Computed values

Within HISS, O on N's site with added H near the interface of Al2O3 on GaN(0001) (6.2 Å into the GaN from interface 2, the N face, (000-1), of GaN against Al2O3) (remark: one site in one model; the passivant doesn't stay bonded at the defect; not checked against measurements) is found to have a passivation energy referenced to molecular H$_2$ (negative = exothermic, E$_F$ at mid-gap of GaN) of 1.19 eV. Within LDA, P21/c-phase HfO$_2$ doped with strontium (3.12% of cations), with oxygen vacancies on 1.56% of oxygen sites for charge compensation and on another 3.12% without compensation (stress-free, one quasi-random Hf31SrO61 cell) (remark: not checked against measurements) is found to have a mean static dielectric constant at fixed strain of 18.4, a mean high-frequency relative permittivity of 5.70, a lowest principal clamped static permittivity ε^S of 15.1, a median principal value of the static relative permittivity tensor, constant strain of 18.8 and a maximum principal static dielectric constant, strain-clamped of 21.2. Within PBEsol, an interstitial Sn atom in C-type Y$_2$O$_3$ (in the lowest form on its migration path) (remark: not checked against measurements) is found to have a lowest principal value of the elastic dipole tensor for q = +4, E$_F$ = E$_{VBM}$ (positive = expansive) of 13.5 eV, an intermediate principal value of the elastic dipole tensor (positive = expansive) for charge state +4, Fermi level at the VBM of 13.5 eV and a highest principal component of the elastic dipole tensor, P$_{max}$ (charge state +4, Fermi level at the valence band maximum, positive for expansion of the host) of 15.6 eV. Within ωB97X-D3(BJ), WOF$_4$ + BCl$_3$ → W(BCl$_2$O)ClF$_4$ (addition, gas phase) is found to have a Hirshfeld charge q_W in reactant 1 of 1.01 e, a second reactant's reacting B–Cl bond length of 1.74 Å, a Mayer's bond order for the reacting boron-chlorine bond in the second-listed reactant of 1.33 and a Hirshfeld charge on B in the second reactant of 0.16 e. Within r²SCAN, a defect pair of an interstitial H atom and Ca at the La position in rhombohedral LaAlO$_3$ [R$\bar{3}$c] (charge 0, C1 symmetry, local vibrational mode: the 3rd highest of 3, a bend or wag of H across its bond to O) is found to have a harmonic frequency of 1036 cm-1. the aqueous-phase attack of the HF$_2$⁻ ion that cleaves the Si–N bond of SiF$_3$-NHSiF$_3$ (a cluster representing silicon nitride) (3 further explicit waters, etchant at 1 mol/L, an alternative to the lowest path found, associative path) was studied in LC-ωPBE-D3(BJ)/SMD//B3LYP-D4 (remark: this method missed its lab check; ωB97M-V's Si-N barriers are far below those from measured etch rates), where its maximum Gibbs energy rise from the reactants or any minimum to a later transition state at 25 °C equals 37.7 kJ mol⁻¹. Within RPBE, the (Ge)(O)(Si)Si dangling-bond center, with the DB on the central Si, near the SiO$_2$/Si$_{0.5}$Ge$_{0.5}$(001) interface (Si$_{0.5}$Ge$_{0.5}$ coherently strained to Si) (0.7 Å into the Si0.5Ge0.5 from interface 2, total charge 0, reaction: Si• + H2O → Si-OH + H) (remark: one path at one site in one model; the released atom ends up bonded, not free; the bonds that change differ from those named; only one step of a longer route, starting from an intermediate; not checked against measurements) is found to have a reverse reaction barrier of 0.76 eV. Within PBEsol, polar orthorhombic (Pca21) Hf0.5Zr0.5O2 with Ba on 3.12% of the cation sites and W on 3.12% of the cation sites (stress-free, one quasi-random Hf15Zr15BaWO64 cell, single domain, axis 1 the long one and 3 along the polarization as counted from fluorite) (remark: not checked against measurements) is found to have an elastic constant C$_{11}$ of 313 GPa, an elastic constant C$_{22}$ of 361 GPa, an elastic constant C$_{33}$ of 340 GPa, an elastic constant C$_{23}$ of 126 GPa, an elastic constant C$_{13}$ of 95 GPa and an elastic constant C$_{12}$ of 129 GPa. Within HSE06 on r²SCAN geometries, a Zn atom (bonded to 4 O; 3.37 Å from the defect) at an O vacancy with one H 2.2 Å away (charge -1; as H on metal; the missing O was bonded to 1 In and 2 Ga; the metals nearest to the vacant site are Ga at 1.0 Å, Ga at 1.8 Å, In at 2.7 Å, In at 3.0 Å and Zn at 3.4 Å) in amorphous In-Ga-Zn oxide (In:Ga:Zn = 2:1:1) (remark: such values missed their lab check; a learned potential made the glass; metals trap two of the electrons, and in HSE06 such forms are almost never as stable as charge +1) is found to have a QCC C_Q for Zn-67 of -11.3 MHz. Within HSE06, La on Hf's site next to Y on Zr's site in HfZrO4 [Pc] (polar orthorhombic phase, Hf and Zr in alternate (001) planes, charge -1, spin 1/2, about C1 symmetry, nucleus: O with 2 Hf at 2.05 to 2.12 Å and 1 Zr at 2.17 Å, 2.71 Å from the atom with the most spin) (remark: this charge is never the stable one; the defect's images may have set the spin's place) is found to have an a$_{iso}$(¹⁷O) of -5.24 MHz, a uniaxial hyperfine constant b of the oxygen-17 nucleus (A∥ = a + 2b) of -5.82 MHz, an e²qQ/h for ¹⁷O of 1.11 MHz, an EFG asymmetry (V$_{xx}$ − V$_{yy}$)/V$_{zz}$ of 0.61, a net spin within the atom's Voronoi cell of 0.032 electrons and a local s-channel spin population (PAW-sphere projection) of 0.001 electrons. A Zn atom (with a share of the trapped electrons; neighbours O at 1.97, 2.04 and 2.10 Å; nearest metal Zn at 2.58 Å; 1.64 Å from the defect) at an O vacancy with one H 2.2 Å away (charge -1; as H on metal; the missing O was bonded to 4 Zn; the metals nearest to the vacant site are Zn at 1.6 Å, Zn at 1.6 Å, Zn at 1.9 Å, Zn at 2.3 Å and Zn at 3.4 Å) in a-InZnO (In:Zn = 1:5) was studied in HSE06 ΔSCF on r²SCAN geometries (remark: not checked against measurements; a learned potential made the glass; it may ionize in a larger cell; metals trap two of the electrons, and in HSE06 such forms are almost never as stable as charge +1; without the cell's charged background, about 0.2 eV higher per unit of positive charge), where its zinc 2p core-level binding energy minus its mean value in the film without defects equals -0.15 eV. Within r²SCAN, a free-standing [110] nanowire (d = 0.8 nm) of HfN [Fm$\bar{3}$m] (14 atoms per repeat, as Hf7N7) is found to have a broken-bond fraction of the ideal bulk-truncated structure (bulk bonds ≤ 2.7 Å) of 26 % and a fraction of atoms with CN < CN_bulk in the ideal bulk-truncated structure of 79 %. An O atom (bonded to 1 Ga and 2 Zn; 3.97 Å from the defect) at an O vacancy holding one H (charge -1; as H on metal; the missing O was bonded to 1 In, 1 Ga and 1 Zn; nearest metals Ga at 1.6 Å, Zn at 1.7 Å, In at 2.5 Å, Zn at 3.2 Å and Ga at 3.2 Å) in amorphous In-Ga-Zn oxide (In:Ga:Zn = 1:2:1) was studied in HSE06 on r²SCAN geometries (remark: such values missed their lab check; a learned potential made the glass; metals trap two of the electrons, and in HSE06 such forms are almost never as stable as charge +1), where its C_Q (e²qQ/h) of ¹⁷O equals 5.42 MHz. Within r²SCAN, an O atom (bonded to 3 In at 2.04 to 2.12 Å) (the higher in coupling of 2 such) in a-InZnO (In:Zn = 2:1) (defect-free, quenched sample 3) (remark: such values missed their lab check; a learned potential made the glass) is found to have a C_Q (e²qQ/h) of ¹⁷O of 3.99 MHz and an electric-field-gradient (EFG) asymmetry η of 0.25. An O atom (bonded to 4 In; 3.55 Å from the defect) at an O vacancy (charge 0; the missing O was bonded to 3 In; nearest metals In at 2.1 Å, In at 2.2 Å, In at 2.8 Å, In at 3.6 Å and In at 3.6 Å) in amorphous indium gallium zinc oxide with an atomic ratio of In:Ga:Zn = 10:1:1 was studied in HSE06 on r²SCAN geometries (remark: such values missed their lab check; a learned potential made the glass; it may ionize in a larger cell; includes a lasting rearrangement of the glass; the sign means little, as η is near 1), where its C_Q (e²qQ/h) of ¹⁷O equals -0.90 MHz. The band of the antisymmetric Hf-O stretch of O bonded to two Hf and Mo (mixed with the skeletal bend at Mo bonded to Cl and five O; skeletal bend at Hf bonded to seven O; one mode per cell) at the reacting site after the step O-H* + MoO2Cl2 → O-MoO2Cl* + HCl on (001) facet of monoclinic HfO$_2$ hydroxylated to 7.6 bridging OH sites per nm² (1.1 nm² cell) was studied in PBEsol (remark: not checked against measurements; the product may have lower forms; less sure, as it couples to atoms that were held; rough, from few k-points), where its infrared intensity per cell, sum of the two in-plane polarizations equals 490 km/mol.